According to r²SCAN+rVV10, ZrS(001) [P4/nmm] grown on RbLuSe2(0001) [R-3m] has a minimum atom–atom distance between film and substrate of 3.47 Å and an interface dipole of 1.81 eV. At the r²SCAN+rVV10 level, the As(0001)/SnSe monolayer contact shows an unrelaxed work of adhesion of 0.364 J m-2, an equilibrium interlayer distance deq of 3.12 Å, a work function Φ of the contact of 4.53 eV and a vacuum level change (sheet-covered minus bare surface) of -0.106 eV. At the r²SCAN+rVV10 with HSE06 band edges level, the Cu3VSe4(110) [P-43m]/SiC(110) [F-43m] interface shows a hole barrier from Cu3VSe4 into SiC of 0.760 eV and an electron barrier from SiC into Cu3VSe4 of 0.233 eV. At the r²SCAN+rVV10 with HSE06 band edges level, the InSe(0001) [P63/mmc]/Ag3AsS3(11-20) [R3c] interface shows a hole barrier from InSe into Ag3AsS3 of -0.856 eV and an electron barrier from Ag3AsS3 into InSe of -1.51 eV. According to r²SCAN+rVV10, TiO2(112) [I41/amd] grown on AlAs(110) [F-43m] has an ideal work of separation (W_sep) of 0.897 J m-2, a minimum atom–atom distance between film and substrate of 1.74 Å and an interface dipole of -0.150 eV. At the r²SCAN+rVV10 with HSE06 band edges level, the RuSb2(010) [Pnnm]/MgF2(110) [P42/mnm] interface shows a hole barrier from RuSb2 into MgF2 of 6.23 eV and an electron barrier from MgF2 into RuSb2 of -2.88 eV. At the r²SCAN+rVV10 level, Mo(110) [Im-3m] grown on NaO(10-10) [P-62m] shows a minimum atom–atom distance between film and substrate of 2.06 Å and an interface dipole of 2.27 eV. At the r²SCAN+rVV10 with HSE06 band edges level, Fm-3m Ag(111) on Cmcm MgTi2O5(001) (remark: this method failed a lab check: a barrier's change between two metals on one substrate) shows an electron Schottky barrier of 1.53 eV and a hole Schottky barrier of 2.92 eV.